Formula	Space group	System	Theory	Remark	Result	experimental value
PbTi2SnO6	Amm2	-1.5% uniaxial strain along [100]	GGA-PBEsol	-	calculated band gap 1.21 eV	-
MgV2O4	Cmcm, no. 63	-	GGA-PBEsol	not the ground state	density ρ 4.872 g/cm^3; average nearest-neighbor distance 1.983 angstrom; a-axis length 2.793 angstrom; length of lattice vector b 9.494 angstrom; unit cell dimension c 9.775 angstrom; average nearest-neighbor distance at the 6-coordinate Mg site 2.130 angstrom	MgV2O4 (magnesiocoulsonite, Fd-3m): density = 4.31 g/cm³
Ga2B4As3Sb3	P3m1	-	B3PW91	-	calculated band gap 1.28 eV	-
L12 AlCo3	-	+3% biaxial strain in the (001) plane	SCAN	-	N(E) within ~0.2 eV of EF 0.472 states/eV per atom; mean carrier speed at the Fermi energy 4.476 10⁵ m/s; spin polarization near the Fermi level -38.69 %; largest local magnetic moment (spin contribution) 1.899 Bohr magnetons; ΔE vs. the undeformed cell 5.356 meV per atom; half-trace of the in-plane stress tensor (compression negative) -17.85 GPa	-
triiron boride (Fe3B)	I-42m, no. 121	+1.5% biaxial strain in the (001) plane	HISS	-	net magnetic moment μ 2.01 μB/atom	-
Ta2MoWS8	Pmm2, no. 25	-	r²SCAN+D3(BJ)	-	a-axis length 3.253 angstrom; length of lattice vector b 12.22 angstrom; unit cell dimension c 5.646 angstrom; density ρ 6.644 g/cm^3; average nearest-neighbor distance 2.421 angstrom	-
Ir3Ni2	I4/mmm, no. 139	-	r²SCAN	-	volume per atom 12.9 Å³ per atom	-
XeC2O4F2	C2/m, no. 12	-3% biaxial strain in the (100) plane	rVV10	doubtful	hole eff. mass (directional harmonic avg.) 3.703 mₑ	-
Gd4PtHg2Ga	Pmmm, no. 47	-1.5% uniaxial strain along [010]	HISS	-	N(E) within ~0.2 eV of EF 0.514 states/eV per atom; spin polarization near the Fermi level 26.21 %; largest local magnetic moment (spin contribution) 7.172 Bohr magnetons; ΔE vs. the undeformed cell 1.207 meV per atom; uniaxial stress σ (positive in tension) -0.835 GPa	-
boron monoselenide (BSe)	R-3m, no. 166	-	r²SCAN+D3(BJ)	-	hole eff. mass (directional harmonic avg.) 0.546 mₑ	-
CrAl	Pm-3m, no. 221	-	r²SCAN	not the ground state	net magnetic moment μ 1.44 μB/atom	-
Ga4Bi3N	Pm-3m, no. 221	-	PET-OMat-S (machine-learned potential)	-	formation energy 0.61 eV per atom	-